First-principles data

Ta6Si5 (Ibam)
functional: DFT (r2SCAN)
(ρλ)_max (worst transport axis): 33.4 ×10⁻¹⁶ Ω m²

Ba2AgIn2 (C2/m)
functional: DFT (r2SCAN)
(ρλ)_max (worst transport axis): 44.7 ×10⁻¹⁶ Ω m²

C2Ge2TiV3 (P3m1)
functional: DFT (r2SCAN)
(ρλ)_max (worst transport axis): 30.5 ×10⁻¹⁶ Ω m²

Hf3N8NbSc4 (R-3m)
functional: DFT (r2SCAN)
(ρλ)_max (worst transport axis): 14.7 ×10⁻¹⁶ Ω m²

Al6Au2Ba2Ge3 (I4mm)
functional: DFT (r2SCAN)
(ρλ)_max (worst transport axis): 240 ×10⁻¹⁶ Ω m²

Mn8Mo3Nb (P3m1)
functional: DFT (r2SCAN)
(ρλ)_max (worst transport axis): 53.8 ×10⁻¹⁶ Ω m²

Mg8NiPt2 (C2/m)
functional: DFT (r2SCAN)
(ρλ)_max (worst transport axis): 17.1 ×10⁻¹⁶ Ω m²

InMg2Pt2Sc5 (P4/mbm)
functional: DFT (r2SCAN)
(ρλ)_max (worst transport axis): 31.7 ×10⁻¹⁶ Ω m²

Ag2Au6Sn (C2/m)
functional: DFT (r2SCAN)
(ρλ)_max (worst transport axis): 13.0 ×10⁻¹⁶ Ω m²

AgCu5Pd4 (P4/mmm)
functional: DFT (r2SCAN)
(ρλ)_max (worst transport axis): 13.7 ×10⁻¹⁶ Ω m²

PdSbO4 (Cmmm)
functional: DFT (r2SCAN)
(ρλ)_max (worst transport axis): 64.1 ×10⁻¹⁶ Ω m²

Ge2Ti2W (P4/mbm)
functional: DFT (r2SCAN)
(ρλ)_max (worst transport axis): 30.6 ×10⁻¹⁶ Ω m²

Ti (Fmmm)
functional: DFT (r2SCAN)
(ρλ)_max (worst transport axis): 9.64 ×10⁻¹⁶ Ω m²

Mn2PdZr3 (P4/mmm)
functional: DFT (r2SCAN)
(ρλ)_max (worst transport axis): 13.0 ×10⁻¹⁶ Ω m²
current spin polarization: 30 %

YPdSn (P-62m)
functional: DFT (r2SCAN)
(ρλ)_max (worst transport axis): 37.2 ×10⁻¹⁶ Ω m²

SrRh2InSn (P4/nmm)
functional: DFT (r2SCAN)
(ρλ)_max (worst transport axis): 24.7 ×10⁻¹⁶ Ω m²

Cu2Pt2Ti (C2/m)
functional: DFT (r2SCAN)
(ρλ)_max (worst transport axis): 16.7 ×10⁻¹⁶ Ω m²

Ag6Au5Sb (C2/m)
functional: DFT (r2SCAN)
(ρλ)_max (worst transport axis): 14.7 ×10⁻¹⁶ Ω m²

MgPdPt (Pm)
functional: DFT (r2SCAN)
(ρλ)_max (worst transport axis): 17.9 ×10⁻¹⁶ Ω m²

MgNi6V (P4/mmm)
functional: DFT (r2SCAN)
(ρλ)_max (worst transport axis): 26.2 ×10⁻¹⁶ Ω m²
current spin polarization: -18 %

Co5Ga7Sc (Imm2)
functional: DFT (r2SCAN)
(ρλ)_max (worst transport axis): 29.4 ×10⁻¹⁶ Ω m²
current spin polarization: 40 %

MgNi4P2 (P42/mnm)
functional: DFT (r2SCAN)
(ρλ)_max (worst transport axis): 17.3 ×10⁻¹⁶ Ω m²

Y5AuSn3 (P63/mcm)
functional: DFT (r2SCAN)
(ρλ)_max (worst transport axis): 49.4 ×10⁻¹⁶ Ω m²
current spin polarization: 24 %

BaZnGe (P63/mmc)
functional: DFT (r2SCAN)
(ρλ)_max (worst transport axis): 151 ×10⁻¹⁶ Ω m²